Calculated properties

WC predicts that cubic Al3Ti (-1.5% (001) biaxial strain) has a calculated band gap of 0.00 eV. Measurements on unstrained Al3Ti (phase not stated) find a band gap of 0 eV (metallic, no gap).
hybrid DFT (HSE06) predicts that AlCu4Ni2 (R3m) (-0.8% (0001) biaxial strain) has a calculated band gap of 0.00 eV.
HISS gives Ag2AsPd2Sb (P4mm) (lattice parameters set to Rh2Pd2SbAs values) a calculated band gap of 0.00 eV.
hybrid DFT (HSE06) gives Rh4Cu6NiRu (P-1) a calculated band gap of 0.00 eV.
DFT (r2SCAN) predicts that C2N2Zn (I-42d) (under 12 GPa pressure) has a calculated band gap of 4.59 eV.
mBJ predicts that SeTe4Zn5 (Cm) has a calculated band gap of 2.31 eV.
DFT (r2SCAN) predicts that Ir5Pt (P4/mmm) has a calculated band gap of 0.00 eV.
sX-LDA gives As4O7S (P-1) (under 1.5 GPa pressure) a calculated band gap of 3.48 eV.
hybrid DFT (HSE06) gives As5Cu4Y2 (I4/mmm) ([110] axis strained uniaxially by +0.8%) a calculated band gap of 0.00 eV.
vdW-DF2 gives Ag15P4S16Cl3 (I-43d) (+1.5% biaxial strain in the (110) plane) a calculated band gap of 1.47 eV.
SCAN+rVV10 gives AsGa4In2PSb4 (Cm) a calculated band gap of 0.00 eV.
DFT (PBEsol) predicts that AlIn5P5Sb (P3m1) has a calculated band gap of 0.00 eV.
DFT (PBEsol) gives HgSeTe4Zn4 (P1) (+2.4% (001) biaxial strain) a calculated band gap of 0.47 eV.
r2SCAN+rVV10 gives NiPt5Rh4 (P3m1) a calculated band gap of 0.00 eV.
hybrid DFT (HSE06) predicts that Cs3NbO8 (I-42m) has a calculated band gap of 4.64 eV.
mBJ gives B2O6TlY (R-3) a calculated band gap of 3.90 eV.